Computed values

| formula | system | theory | remark | result |
|---|---|---|---|---|
| amorphous SiO₂ surface with 4.1 OH groups per nm² | band of the O-H stretch of hydrogen-bonded OH bonded to Hf and Si (one mode per cell) at the reacting site before the step O-H* + O-Hf(OH)3* → (O)2Hf(OH)2* + H2O (earlier: HfCl4 binds at O-H and loses Cl as HCl, then H2O replaces the grafted group's Cl with OH, releasing HCl (three times)), 1.5 nm² surface cell | DFT (PBEsol) | one small patch, and a learned potential made the glass | mean internuclear distance r of the bonds taking part in the stretch 0.994 Å |
| amorphous InGaZnO4 with 6.9 OH per nm² | band of the O-H stretch of weakly hydrogen-bonded OH bonded to Ga and In (one mode per cell) at the reacting site after the step O-Si(SiCl3)Cl2* + H2O → O-Si(SiCl3)Cl(OH)* + HCl (earlier: Si2Cl6 binds at O-H and loses Cl as HCl; SiCl3 = trichlorosilyl), 1.2 nm² cell | r²SCAN+rVV10 | one small patch, and a learned potential made the glass; the product may have lower forms | mean internuclear distance r of the bonds taking part in the stretch 0.967 Å; bond-parallel Cartesian force constant k_∥ between the two bonded atoms 47.2 eV/Å²; H···Cl hydrogen bond distance 2.54 Å |